DFT results

PET-OMat-S (machine-learned potential) run on TaMoN2 (P3m1) finished: elastic constant C44 = 25.61 GPa, Poisson's ratio (Hill average) = 0.417, longitudinal speed of sound in a polycrystal = 5.428 km/s, transverse speed of sound in a polycrystal = 2.044 km/s, elastic Debye temperature = 297.0 K
PET-MAD-S 1.6 (machine-learned potential) run on B4NPAs2 (R3m) finished: elastic constant C44 = 123.0 GPa, Poisson's ratio (Hill average) = 0.286, Vickers hardness (empirical estimate) = 12.78 GPa, longitudinal speed of sound in a polycrystal = 8.028 km/s, transverse speed of sound in a polycrystal = 4.394 km/s, elastic Debye temperature = 650.6 K